4H-silicon carbide, manganese on the silicon site (MnSi), -1 charge state with 4 unpaired electrons, at the Si k site of the 4H polytype, orientationally averaged, excluding scattering by free carriers / PBEsol (partly with r²SCAN force constants) + T-matrix and Boltzmann transport (remark: the same calculation in r2SCAN missed its lab check on dopants that give free carriers; the defect's scattering is probably a little low; leaves out scattering by the defect's spin or reorientation; rough, as its electronic state depends on the k-points; rough, as an atom is too loosely held to be harmonic; sensitive to a small gap between the defect's levels) / lattice thermal conductivity at 300 K for a defect concentration of 1 × 10¹⁷ cm⁻³: 422 W m⁻¹ K⁻¹ / 300 K lattice thermal conductivity at a defect density of 1E18 cm-3: 393 W m⁻¹ K⁻¹ / phonon contribution to the thermal conductivity at 300 K with 1 × 10¹⁹ defects per cm³: 261 W m⁻¹ K⁻¹ / κ_ph (T = 300 K, N_def = 1 × 10²⁰ cm⁻³): 84.7 W m⁻¹ K⁻¹